Computed values

Compound & Case & Theory & Remark & Result \\
\hline
clean Pt(111) surface & one impact of a neutral 14.3 eV Xe atom, approach at 45° from perpendicular, extrapolated incoming path passing two first-layer Pt atoms at 1.71 and 0.47 Å, target temperature 0 K, depth increasing inward from the highest host atom & r²SCAN molecular dynamics & one trajectory, not a mean & projectile depth position (t = 90.2 fs) -1.74 Å; projectile depth position (t = 108.3 fs) -1.65 Å; projectile depth position (t = 116.3 fs) -1.69 Å; projectile depth position (t = 129.1 fs) -1.88 Å; projectile depth position (t = 168.3 fs) -2.78 Å; projectile depth position (t = 206.7 fs) -3.71 Å \\
F-terminated Si(100)-(2×1) (one F per dimer atom) & one impact of a neutral 15 eV Ar atom, incident along the normal, on a line that passes 1.31 Å from Si 2.5 Å below the top and 0.63 Å from Si 3.9 Å below the top, slab at 0 K, depths below the host's highest atom, negative above it & r²SCAN molecular dynamics & one trajectory, not a mean & projectile depth position (t = 1.3 fs) -4.01 Å; projectile depth position (t = 8.9 fs) -3.36 Å; projectile depth position (t = 16.6 fs) -2.71 Å; projectile depth position (t = 24.4 fs) -2.06 Å; projectile depth position (t = 32.5 fs) -1.41 Å; projectile depth position (t = 40.5 fs) -0.77 Å \\
clean Cu(111) surface & one impact of a neutral 5 eV H atom, at normal incidence, aiming point 0.1 Å from the highest Cu atom, line of incidence 0.10 Å from surface Cu and 1.36 Å from Cu at a depth of 2.1 Å, substrate at 0 K, depths relative to the highest substrate atom, positive into the substrate & r²SCAN molecular dynamics & one trajectory, not a mean; leaves out the loss to the electrons, which may be larger & projectile depth position (t = 10.3 fs) -2.05 Å \\
bare m-HfO$_2$($\bar{1}$11) surface & one impact of a neutral 25 eV Ar atom, incident along the normal, aimed at a point 0.1 Å from the highest atom, which is O, on a line that passes 0.10 Å from O at the top and 1.82 Å from Hf 0.9 Å below the top, slab at 0 K, depths below the host's highest atom, negative above it & r²SCAN molecular dynamics & one trajectory, not a mean & projectile depth position (t = 77.5 fs) -0.74 Å; projectile depth position (t = 117.6 fs) -1.16 Å; projectile depth position (t = 158.2 fs) -1.69 Å; projectile depth position (t = 197.2 fs) -2.24 Å; projectile depth position (t = 236.2 fs) -2.78 Å \\
bare W(100) & one impact of a neutral 15 eV He atom, incident along the normal, on a line that passes 1.87 Å from W at the top and 0.60 Å from W 1.5 Å below the top, slab at 0 K, depths below the host's highest atom, negative above it & r²SCAN molecular dynamics & one trajectory, not a mean & projectile depth position (t = 15.4 fs) 0.57 Å; projectile depth position (t = 18 fs) 0.62 Å; projectile depth position (t = 24.5 fs) 0.29 Å; projectile depth position (t = 30.6 fs) -0.72 Å; projectile depth position (t = 38.5 fs) -2.40 Å; projectile depth position (t = 43.5 fs) -3.54 Å \\
(0001) surface of graphite & one impact of a neutral 5 eV Ar atom, approach at 60° from perpendicular, extrapolated incoming path passing two first-layer C atoms at 1.42 and 1.17 Å, target temperature 0 K, depth increasing inward from the highest host atom & r²SCAN molecular dynamics & one trajectory, not a mean & projectile depth position (t = 72.8 fs) -2.26 Å; projectile depth position (t = 88.4 fs) -2.38 Å; projectile depth position (t = 104 fs) -2.60 Å; projectile depth position (t = 119.6 fs) -2.85 Å; projectile depth position (t = 150.7 fs) -3.38 Å; projectile depth position (t = 166.3 fs) -3.65 Å \\
bare MgO(100) & one impact of a neutral 35 eV Ar atom, incident along the normal, on a line that passes 1.09 Å from O at the top and 1.11 Å from Mg at the top, slab at 0 K, depths below the host's highest atom, negative above it & r²SCAN molecular dynamics & one trajectory, not a mean & projectile depth position (t = 28 fs) -0.71 Å; projectile depth position (t = 42.1 fs) -0.11 Å; projectile depth position (t = 113 fs) -0.11 Å; projectile depth position (t = 141.8 fs) -1.27 Å; projectile depth position (t = 176.4 fs) -3.18 Å; projectile depth position (t = 198.3 fs) -4.46 Å \\
NH$_2$- and NH-terminated a-Si$_3$N$_4$ (rearranged structure) & one impact of a neutral 25 eV Ar atom, incident along the normal, on a line that passes 1.32 Å from N 3.1 Å below the top and 1.86 Å from N 2.8 Å below the top, slab at 0 K, depths below the host's highest atom, negative above it & r²SCAN molecular dynamics & one trajectory, not a mean; a learned potential made the glass & projectile depth position (t = 35.3 fs) 2.41 Å; projectile depth position (t = 53.1 fs) 2.43 Å; projectile depth position (t = 82.7 fs) 1.64 Å; projectile depth position (t = 112.5 fs) 0.78 Å; projectile depth position (t = 143.8 fs) -0.21 Å; projectile depth position (t = 175 fs) -1.27 Å \\
bare Si0.5Ge0.5(100), with buckled dimers (p(2×2)) & one impact of a neutral 25 eV Ar atom, incident along the normal, on a line that passes 0.80 Å from Ge at the top and 1.81 Å from Ge 1.5 Å below the top, slab at 0 K, depths below the host's highest atom, negative above it & r²SCAN molecular dynamics & one trajectory, not a mean & projectile depth position (t = 35.9 fs) -0.79 Å; projectile depth position (t = 45.7 fs) -0.58 Å; projectile depth position (t = 74.6 fs) -0.14 Å; projectile depth position (t = 116 fs) -1.05 Å; projectile depth position (t = 143.8 fs) -2.21 Å; projectile depth position (t = 184.7 fs) -3.98 Å \\
rearranged form of amorphous SiO2 with F & one impact of a neutral 25 eV H atom, incident along the normal, aimed at a point 0.1 Å from the highest Si atom, on a line that passes 0.89 Å from F 0.8 Å above the top and 0.10 Å from Si 0.4 Å below the top, slab at 0 K, depths below the host's highest atom, negative above it & r²SCAN molecular dynamics & one trajectory, not a mean; a learned potential made the glass & projectile depth position (t = 0.1 fs) -3.55 Å; projectile depth position (t = 1 fs) -2.92 Å; projectile depth position (t = 2 fs) -2.29 Å; projectile depth position (t = 2.9 fs) -1.67 Å; projectile depth position (t = 3.8 fs) -1.04 Å; projectile depth position (t = 4.9 fs) -0.44 Å \\
bare Mo(110) & one impact of a neutral 5 eV H atom, incident along the normal, aimed at a point 0.1 Å from the highest Mo atom, on a line that passes 0.10 Å from Mo at the top and 1.47 Å from Mo 2.1 Å below the top, slab at 0 K, depths below the host's highest atom, negative above it & r²SCAN molecular dynamics & one trajectory, not a mean; leaves out the loss to the electrons, which may be larger & projectile depth position (t = 0.3 fs) -2.81 Å; projectile depth position (t = 2.1 fs) -2.18 Å; projectile depth position (t = 3.8 fs) -1.54 Å; projectile depth position (t = 5.9 fs) -1.06 Å; projectile depth position (t = 6.8 fs) -1.22 Å; projectile depth position (t = 8.7 fs) -1.85 Å \\
clean Ru(0001) surface & one impact of a neutral 15 eV Ar atom, at normal incidence, aiming point 0.1 Å from the highest Ru atom, line of incidence 0.10 Å from surface Ru and 1.48 Å from Ru at a depth of 2.0 Å, substrate at 0 K, depths relative to the highest substrate atom, positive into the substrate & r²SCAN molecular dynamics & one trajectory, not a mean & projectile depth position (t = 1.3 fs) -4.14 Å; projectile depth position (t = 8.9 fs) -3.49 Å; projectile depth position (t = 16.6 fs) -2.84 Å; projectile depth position (t = 24.3 fs) -2.19 Å; projectile depth position (t = 34.9 fs) -1.53 Å; projectile depth position (t = 54.8 fs) -2.12 Å \\